Computed values

With r²SCAN, we obtain for Zn3Ga3Al2 (space group P-1) (remark: metallic, and in good metals electrons carry most of the heat) a bulk over shear modulus of 4.67, a longitudinal sound speed of 3.68 km/s, a transverse sound speed of 1.50 km/s, a mean sound speed of 1.70 km/s, a Debye temperature of 200 K and a minimum lattice thermal conductivity of 0.58 W/(m K). Calculations on tetragonal CaHI (calcium hydride iodide) (space group P4/nmm) with r2SCAN+rVV10 yield a bulk over shear modulus of 1.42, a longitudinal sound speed of 3.47 km/s, a transverse sound speed of 2.09 km/s, a mean sound speed of 2.31 km/s, a Debye temperature of 240 K and a minimum lattice thermal conductivity of 0.52 W/(m K). With r²SCAN, we obtain for Ba3AuIn (space group Fmmm) (remark: metallic, and in good metals electrons carry most of the heat) a bulk over shear modulus of 2.28, a longitudinal sound speed of 2.52 km/s, a transverse sound speed of 1.32 km/s, a mean sound speed of 1.48 km/s, a Debye temperature of 131 K and a minimum lattice thermal conductivity of 0.25 W/(m K). Calculations on orthorhombic Li2Ca3N6 (space group Pmma) with r²SCAN (remark: metallic, and in good metals electrons carry most of the heat) yield a bulk over shear modulus of 1.73, a longitudinal sound speed of 6.95 km/s, a transverse sound speed of 3.97 km/s, a mean sound speed of 4.41 km/s, a Debye temperature of 568 K and a minimum lattice thermal conductivity of 1.6 W/(m K). With r²SCAN, we obtain for hexagonal Hf3Ni2Cu4 (space group P-62m) (remark: metallic, and in good metals electrons carry most of the heat) a bulk over shear modulus of 2.92, a longitudinal sound speed of 4.51 km/s, a transverse sound speed of 2.19 km/s, a mean sound speed of 2.46 km/s, a Debye temperature of 300 K and a minimum lattice thermal conductivity of 0.83 W/(m K). Calculations on orthorhombic CsCdAuS2 (space group Cmme) with r2SCAN+rVV10 yield a bulk over shear modulus of 2.47, a longitudinal sound speed of 2.57 km/s, a transverse sound speed of 1.32 km/s, a mean sound speed of 1.48 km/s, a Debye temperature of 146 K and a minimum lattice thermal conductivity of 0.32 W/(m K). With r2SCAN+rVV10, we obtain for Ca2PBr (space group R-3m) a bulk over shear modulus of 1.55, a longitudinal sound speed of 5.00 km/s, a transverse sound speed of 2.95 km/s, a mean sound speed of 3.26 km/s, a Debye temperature of 325 K and a minimum lattice thermal conductivity of 0.68 W/(m K). Calculations on orthorhombic ScCo2Ga3 (space group Cmcm) with r²SCAN (remark: metallic, and in good metals electrons carry most of the heat) yield a bulk over shear modulus of 2.14, a longitudinal sound speed of 5.14 km/s, a transverse sound speed of 2.76 km/s, a mean sound speed of 3.08 km/s, a Debye temperature of 375 K and a minimum lattice thermal conductivity of 0.99 W/(m K). With r²SCAN, we obtain for hexagonal Mg6PdSn2 (space group P-62m) (remark: metallic, and in good metals electrons carry most of the heat) a bulk over shear modulus of 2.28, a longitudinal sound speed of 4.43 km/s, a transverse sound speed of 2.33 km/s, a mean sound speed of 2.60 km/s, a Debye temperature of 280 K and a minimum lattice thermal conductivity of 0.66 W/(m K). Calculations on LaPSe4 (space group P21/m) with r2SCAN+rVV10 yield a bulk over shear modulus of 2.70, a longitudinal sound speed of 2.65 km/s, a transverse sound speed of 1.32 km/s, a mean sound speed of 1.48 km/s, a Debye temperature of 144 K and a minimum lattice thermal conductivity of 0.31 W/(m K). Calculations on orthorhombic potassium thioantimonate with r2SCAN+rVV10 yield a bulk over shear modulus of 3.61, a longitudinal sound speed of 3.13 km/s, a transverse sound speed of 1.41 km/s, a mean sound speed of 1.59 km/s, a Debye temperature of 155 K and a minimum lattice thermal conductivity of 0.36 W/(m K). Calculations on orthorhombic CsCuBr3 (cesium copper tribromide) (space group C2221) with r2SCAN+rVV10 yield a bulk over shear modulus of 1.53, a longitudinal sound speed of 2.63 km/s, a transverse sound speed of 1.55 km/s, a mean sound speed of 1.72 km/s, a Debye temperature of 165 K and a minimum lattice thermal conductivity of 0.33 W/(m K). Calculations on orthorhombic Fe8Sn2B3 (space group Pmmn) with r²SCAN (remark: metallic, and in good metals electrons carry most of the heat) yield a bulk over shear modulus of 1.93, a longitudinal sound speed of 5.71 km/s, a transverse sound speed of 3.16 km/s, a mean sound speed of 3.52 km/s, a Debye temperature of 463 K and a minimum lattice thermal conductivity of 1.3 W/(m K). With r²SCAN, we obtain for TiFeRuAl (space group F-43m) (remark: metallic, and in good metals electrons carry most of the heat) a bulk over shear modulus of 1.70, a longitudinal sound speed of 6.70 km/s, a transverse sound speed of 3.85 km/s, a mean sound speed of 4.28 km/s, a Debye temperature of 536 K and a minimum lattice thermal conductivity of 1.4 W/(m K). With r2SCAN+rVV10, we obtain for monoclinic Rb3ScSb2Te6 (space group C2/m) a bulk over shear modulus of 1.71, a longitudinal sound speed of 3.35 km/s, a transverse sound speed of 1.92 km/s, a mean sound speed of 2.13 km/s, a Debye temperature of 193 K and a minimum lattice thermal conductivity of 0.37 W/(m K). With r²SCAN, we obtain for tetragonal Sc5NbZn4 (space group P4/mmm) (remark: metallic, and in good metals electrons carry most of the heat) a bulk over shear modulus of 1.76, a longitudinal sound speed of 5.48 km/s, a transverse sound speed of 3.12 km/s, a mean sound speed of 3.46 km/s, a Debye temperature of 387 K and a minimum lattice thermal conductivity of 0.92 W/(m K). With r²SCAN, we obtain for trigonal Sr2Mg12Sn7 (space group P-3) (remark: metallic, and in good metals electrons carry most of the heat) a bulk over shear modulus of 1.53, a longitudinal sound speed of 4.56 km/s, a transverse sound speed of 2.69 km/s, a mean sound speed of 2.99 km/s, a Debye temperature of 301 K and a minimum lattice thermal conductivity of 0.63 W/(m K). Calculations on tetragonal Ti2Ta5 (space group I4/mmm) with r²SCAN (remark: metallic, and in good metals electrons carry most of the heat) yield a bulk over shear modulus of 3.22, a longitudinal sound speed of 4.16 km/s, a transverse sound speed of 1.95 km/s, a mean sound speed of 2.19 km/s, a Debye temperature of 250 K and a minimum lattice thermal conductivity of 0.65 W/(m K). Calculations on monoclinic Cr2VS4 (space group C2/m) with r²SCAN yield a bulk over shear modulus of 1.39, a longitudinal sound speed of 6.27 km/s, a transverse sound speed of 3.80 km/s, a mean sound speed of 4.20 km/s, a Debye temperature of 488 K and a minimum lattice thermal conductivity of 1.2 W/(m K). With r2SCAN+rVV10, we obtain for monoclinic Sn4TeSe3 (space group Pm) a bulk over shear modulus of 1.54, a longitudinal sound speed of 2.98 km/s, a transverse sound speed of 1.76 km/s, a mean sound speed of 1.95 km/s, a Debye temperature of 190 K and a minimum lattice thermal conductivity of 0.39 W/(m K). Calculations on tetragonal Mn2PtGe (space group P4/mmm) with r²SCAN (remark: metallic, and in good metals electrons carry most of the heat) yield a bulk over shear modulus of 2.31, a longitudinal sound speed of 4.41 km/s, a transverse sound speed of 2.31 km/s, a mean sound speed of 2.58 km/s, a Debye temperature of 313 K and a minimum lattice thermal conductivity of 0.83 W/(m K). Calculations on orthorhombic Mn (manganese metal) (space group Cmcm) with r²SCAN (remark: metallic, and in good metals electrons carry most of the heat) yield a bulk over shear modulus of 1.49, a longitudinal sound speed of 4.66 km/s, a transverse sound speed of 2.78 km/s, a mean sound speed of 3.07 km/s, a Debye temperature of 374 K and a minimum lattice thermal conductivity of 0.95 W/(m K). When Mn (A12, I-43m) is measured, the longitudinal speed of sound is 5560 m/s, or 5.56 km/s and the transverse speed of sound is 3280 m/s. When Mn (cubic) is measured, the Debye temperature is 400 K. Calculations on tetragonal Hf4RuCu (space group P4/mmm) with r²SCAN (remark: metallic, and in good metals electrons carry most of the heat) yield a bulk over shear modulus of 2.08, a longitudinal sound speed of 4.20 km/s, a transverse sound speed of 2.27 km/s, a mean sound speed of 2.54 km/s, a Debye temperature of 285 K and a minimum lattice thermal conductivity of 0.69 W/(m K). Calculations on triclinic CsK2Fe3(P2O7)2Cl (space group P-1) with r2SCAN+U yield a bulk over shear modulus of 1.60, a longitudinal sound speed of 5.00 km/s, a transverse sound speed of 2.92 km/s, a mean sound speed of 3.24 km/s, a Debye temperature of 391 K and a minimum lattice thermal conductivity of 0.99 W/(m K).